crystal  space group  case  functional  electron affinity (EA) [eV]
triclinic Re2SSeTe2  No. 2  freestanding sheet, 1 layer  r2SCAN+D3(BJ)  3.95